Calculated properties

| formula | symmetry | case | theory | surface energy γ [J/m²] |
|---|---|---|---|---|
| YAlSi | I41md, #109 | (110)-oriented surface, film 5.7 angstroms in thickness | LDA | 1.3 |
| CaCu2As2 | P-3m1, #164 | (11-20)-oriented surface, film 8.0 angstroms in thickness | PET-OMAD-S (machine-learned potential) | 0.7 |